Calculated properties

With PET-MAD-S 1.6 (machine-learned potential), we obtain for cubic Hg3 Pb1 Te4 (P-43m, no. 215) a ΔEf of -0.21 eV atom⁻¹.

With HISS, we obtain for triclinic B1 Ba1 O3 (P1, no. 1) (P = 4.5 GPa) an atomic volume of 14.1 Å3/atom.

With DFT-PBEsol, we obtain for Cs2RbInF4 (P2/m) a min. optical phonon freq. at Γ (imag. as negative) of -81.69 cm⁻¹, an average high-frequency dielectric constant of 2.877 and a n∞ (orientational average) of 1.696.

With DFT-PBEsol, we obtain for YNi2 (Fd-3m) a DOS within ~0.2 eV of EF of 0.527 states/eV per atom.

Calculations on rhombohedral Al2 B2 Ga1 N5 (R3m, no. 160) (-1.5% isotropic strain within the (0001) plane) with DFT-HSE06 yield a calculated smallest direct gap of 4.983 eV.

Calculations on PdGeS4 (P2/m) with optPBE-vdW (remark: without LO-TO splitting) yield a highest phonon wavenumber at q = 0 (without LO–TO splitting) of 341 cm⁻¹.

Calculations on wurtzite aluminum nitride (ε_[0001] = +0.5%, uniaxial) with MEAM (force field) yield a min. optical phonon freq. at Γ (imag. as negative) of 191.3 cm⁻¹.

With HSE03, we obtain for rhombohedral Ag1 Ga2 La1 (R-3m, no. 166) an atomic volume of 22.8 Å3/atom.

Calculations on YZrP2 (R-3m) with DFT-PBEsol yield a min. optical phonon freq. at Γ (imag. as negative) of 148.8 cm⁻¹, a phonon-limited in-plane resistivity ρab at 300 K of 20.40 μΩ-cm, a phonon-induced electrical resistivity in the c direction at 300 K of 20.11 μΩ-cm, an electron-phonon coupling strength λ of 0.385 and an electron mean free path (EMFP) at 300 K of 7.056 nm.

With DFT-PBEsol, we obtain for trigonal F6 Mg1 Zn2 (P-31m, no. 162) (P = 12 GPa) (remark: doubtful: two programs disagree under PBEsol) a linear birefringence (e-ray index minus o-ray index) of -0.046.

Calculations on hexagonal N2 O1 Ru4 Sn1 (P-6m2, no. 187) with DFT-r2SCAN yield an atomic volume of 12.0 Å3/atom.

With rVV10, we obtain for trigonal S5 Se1 Sn3 (P3m1, no. 156) (remark: doubtful: it relaxed to a cell whose proportions differ from the given one's by over 8%) an atomic volume of 23.3 Å3/atom.